HSE06 predicts that La4Pt2Zn3Ag3 in Fmm2, no. 42 has a formation energy of -0.64 eV per atom.

vdW-DF3-opt2 predicts that CdAsP in I212121, no. 24 has a formation energy of -0.05 eV per atom.

BEEF-vdW predicts that Mn3PtN antiperovskite (remark: not the ground state) has a formation energy of -0.32 eV per atom.

PBEsol predicts that AgCu8 in I4/mmm, no. 139 has a formation energy of 0.04 eV per atom.

PBEsol gives Li4SrSb2 in R-3m, no. 166 a formation energy of -0.79 eV per atom.

r²SCAN predicts that BaCa3Ge8 in R32 has a formation energy of -0.45 eV per atom.

LAK predicts that Ge4RuP4 in P1, no. 1 (remark: doubtful: it includes the strain energy of another functional's geometry) has a formation energy of -0.20 eV per atom.

PBEsol gives Ag4Au2TaNbSe7S in Pm, no. 6 a formation energy of -0.37 eV per atom.

PET-OMat-S (machine-learned potential) gives Ba2TaS2Se2 in I4/mmm, no. 139 a formation energy of -1.60 eV per atom.

r²SCAN predicts that ordered Ta0.75Nb0.25Pd in I4/mmm, no. 139 has a formation energy of -0.29 eV per atom.

PET-OMAD-S (machine-learned potential) gives La4AsTe3 in Cmmm a formation energy of -1.45 eV per atom.

PBEsol predicts that HgS in P42/mnm, no. 136 has a formation energy of -0.15 eV per atom. Measurements on HgS (α (cinnabar), P3121) find a formation enthalpy of -58.2 kJ/mol (298 K).

r2SCAN+D4 predicts that ordered InAs0.25P0.75 in Pm-3m, no. 221 has a formation energy of -0.12 eV per atom.

PBEsol gives Si11C in P3m1, no. 156 a formation energy of 0.17 eV per atom.

LDA predicts that TeSe7O18 in R3, no. 146 (remark: doubtful: it includes the strain energy of another functional's geometry) has a formation energy of -0.90 eV per atom.

BLYP predicts that BaSr2La in P4/mmm (remark: doubtful: it relaxed to a cell whose proportions differ from the given one's by over 8%) has a formation energy of 0.06 eV per atom.

LDA predicts that Rh2In2Sn in P-3m1 (remark: doubtful: it includes the strain energy of another functional's geometry) has a formation energy of -0.43 eV per atom.

r2SCAN+D3(BJ)-ATM gives KICl2 in P63/mmc a formation energy of -1.35 eV per atom.

PBEsol gives MoPt2Au in P4/mmm, no. 123 a formation energy of -0.25 eV per atom.

SCAN+rVV10 gives NiCu2Al in I4/mmm, no. 139 a formation energy of -0.32 eV per atom.

LDA predicts that TaZr2MoP4 in Pmm2, no. 25 has a formation energy of -1.07 eV per atom.

MACE-MPA-0 (machine-learned potential) gives ScAu2AgGa2 in P-3m1, no. 164 a formation energy of -0.45 eV per atom.

r²SCAN gives Mo4Cu3Pt in Cmm2, no. 35 a formation energy of 0.09 eV per atom.

HSE06 gives CaNiPd in Imma (remark: doubtful: it includes the strain energy of another functional's geometry) a formation energy of -0.44 eV per atom.

MACE-MPA-0 (machine-learned potential) gives SrAu2SiSSe3 in P1, no. 1 a formation energy of -0.73 eV per atom.

MS2 gives Ti2MoCu6 in P6/mmm, no. 191 a formation energy of -0.03 eV per atom.

rev-vdW-DF2 predicts that Ga4NAs2P in I-42m, no. 121 (remark: doubtful: it includes the strain energy of another functional's geometry) has a formation energy of -0.27 eV per atom.

HSE06 gives RaAl2H6 in R3m (remark: doubtful: it includes the strain energy of another functional's geometry) a formation energy of -0.06 eV per atom.

SevenNet-l3i5 (machine-learned potential) predicts that PtPd5 in Cmmm has a formation energy of -0.02 eV per atom.

r2SCAN-L gives MgTaIrZn in F-43m, no. 216 a formation energy of -0.35 eV per atom.

r²SCAN predicts that K2NaOI in P4/mmm, no. 123 has a formation energy of -1.48 eV per atom.

r²SCAN predicts that Ca2IrRhN2 in Pmmm has a formation energy of -0.74 eV per atom.